{"formula": "VHf2NbC4", "sg": "Pmmm", "xc": "LDA", "remark": "doubtful: it includes the strain energy of another functional's geometry", "E_form [eV per atom]": -0.70}
{"formula": "IrCoSi4", "sg": "R-3m", "xc": "LDA", "volume per atom [Å^3/atom]": 13.6}
{"formula": "Ca4TeSeF4", "sg": "Cmmm", "xc": "PBEsol", "remark": "doubtful: it relaxed to a cell whose proportions differ from the given one's by over 8%", "average electron effective mass [m_e]": 1.39}
{"formula": "ZnBeSe2", "sg": "P-4m2", "xc": "r2SCAN+D3(BJ)", "maximum zone-centre phonon frequency ω_max of the modelled cell [cm^-1]": 522.3, "energy relative to the composition-weighted average of ZnSe and BeSe in their F-43m forms [meV per atom]": 26.67}
{"formula": "Y2EuO4I", "sg": "P4/mmm", "xc": "HSE06", "volume per atom [Å^3/atom]": 18.4}
{"formula": "TiTaZn2", "sg": "P4/mmm", "xc": "PBEsol+SOC", "density of states within about 0.2 eV of the Fermi energy [states/eV per atom]": 0.711, "largest magnitude of the atomic orbital moment μL [μB]": 0.009}
{"formula": "Na2KCsTe2", "sg": "P4mm", "xc": "PBEsol", "hole effective mass mh* harmonically averaged over directions [m_e]": 0.917, "modulus of rigidity (Hill average) [GPa]": 7.88, "Young's modulus E in the Hill approximation [GPa]": 20.49, "elastic tensor component C11 [GPa]": 31.17, "elastic tensor component C12 [GPa]": 6.56}
{"formula": "Ga2Al2SbAs3", "sg": "Pmm2", "case": "ε_biax = +0.75% in the (001) plane", "xc": "HSE06", "calculated smallest direct gap [eV]": 1.315, "elastic strain energy [meV per atom]": 0.949, "mean in-plane stress σ∥ (positive = tensile) [GPa]": 0.824}